At the r2SCAN on HSE06 geometries level, the F_{i}-Al_{Hf} complex in monoclinic hafnium oxide in P21/c (charge -1, spin 1/2, about C1 symmetry, nucleus: O with 3 Hf at 2.06 to 2.13 Å, 2.49 Å from the atom with the most spin) (remark: this charge is never the stable one) shows a site spin magnetisation (Voronoi-cell integration) of 0.041 electrons.
According to transition-state theory on ωB97M-V//r2SCAN+rVV10, (ethylcyclopentadienyl)(pyrrolyl)ruthenium adsorbed on amorphous Al2O3 with 7.2 OH per 100 Å² of surface (1.11 nm² periodic slab model) (remark: not checked against measurements; one patch of a glass that a learned potential made; the slab has a lower form) has an Arrhenius activation energy for molecular desorption (250 °C) of 1.96 eV, a log10 of the molecular desorption rate constant in s⁻¹ at 150 °C of -4.4, a log10 of the molecular desorption rate constant in s⁻¹ at 250 °C of 0.1, a log10 of the molecular desorption rate constant in s⁻¹ at 350 °C of 3.1 and a log10 of the molecular desorption rate constant in s⁻¹ at 450 °C of 5.3.
At the r2SCAN+rVV10 level, a C atom (in C6H19BHfN3O2; bonded to 3 H and N; one of 6 alike) of the adsorbed product of the step B-O-H* + Hf(NMe2)4 → B-O-Hf(NMe2)3* + HNMe2 (earlier: BCl3 binds at O-H and loses Cl as HCl, then H2O replaces the grafted group's Cl with OH, releasing HCl (twice)) on α-cristobalite SiO2 (101) with silanol number α_OH = 4.9 nm⁻² (single silanols) (θ = 0.61 nm⁻²) (remark: the product may have lower forms) shows a minimum bond distance r_min(C–H) of 1.09 Å, a max. C-H bond distance of 1.10 Å, a d(C–N) of 1.45 Å and a height relative to the topmost heavy atom of the surface before adsorption of 5.0 Å.
According to rev-vdW-DF2, bond cleavage in NH2NH* yielding NH2N* + H* on ε-TaN(10-11) terminated by N atoms (remark: not checked against measurements) has a reaction energy E_rxn, non-interacting separate adsorbates of -0.80 eV.
At the transition-state theory on r2SCAN+rVV10 level, tricarbonyl(1,3-cyclohexadiene)ruthenium adsorbed on a full inhibitor layer of acetic acid (bound by AcOH → C2H3O2* + ½ H2; 5.6 per nm²), less one molecule per cell, on pristine (100) surface of TiN (1.78 nm² periodic slab model) (remark: not checked against measurements; with estimated vibrations) shows an Arrhenius activation energy for molecular desorption (250 °C) of 1.27 eV, a base-10 logarithm of the Arrhenius A factor for non-dissociative desorption in s⁻¹ at 250 °C of 19.8, a log10 of the molecular desorption rate constant in s⁻¹ at 150 °C of 4.6, a log10 of the molecular desorption rate constant in s⁻¹ at 250 °C of 7.5 and a log10 of the molecular desorption rate constant in s⁻¹ at 350 °C of 9.5.
According to harmonic transition-state theory on r2SCAN+rVV10//rev-vdW-DF2, CH3NC(CH3)NCH2* → CH3NC(CH3)NCH* + H* on Al/Co-terminated CoAl(110) (remark: the same calculation in rev-vdW-DF2 missed its lab check on barriers; the slab's lower magnetic state isn't used) has a lg(k_fwd/s⁻¹) at 200 °C of 13.0, a lg(k_fwd/s⁻¹) at 300 °C of 13.1, a lg(k_fwd/s⁻¹) at 400 °C of 13.1, a log10 of the reverse rate constant in s⁻¹ at 300 °C, per site at unit coverages of 6.4 and a log10 of the reactive sticking coefficient at 300 °C of 0.0.
According to ωB97X-D3(BJ), the gas-phase abstraction Ni(tmeda)Cl2 + SiH3 → Ni(tmeda)Cl + SiH3Cl (tmeda: tetramethylethylenediamine) has a first product's Hirshfeld charge on nickel of -0.02 e, a r(Si–Cl) for the bond formed in the second product of 2.05 Å, a MBO of the newly formed Si–Cl bond in product 2 of 1.13 and a Hirshfeld charge on Si in the second product of 0.34 e.
According to LAK + Boltzmann transport with a constant mean free path, Li2Rh3B2 in Pbam (r2SCAN structure, axes c < a < b) (remark: the same calculation in r2SCAN missed its lab check; the mean Hall coefficient's sign depends on the scattering that is assumed) has a low-field ordinary Hall constant at 295 K for a field applied along the a direction (positive if hole-like) of 6.13 ×10⁻¹⁰ m³/C, an ordinary low-field Hall coefficient R_H for B ∥ b at 295 K (negative for electrons) of 5.05 ×10⁻¹⁰ m³/C, a low-field ordinary Hall coeff. (295 K, B ∥ c, n-type negative) of -8.51 ×10⁻¹⁰ m³/C and a 295 K ordinary Hall coeff. (low field, avg. over directions, − for electrons, + for holes) of 0.892 ×10⁻¹⁰ m³/C.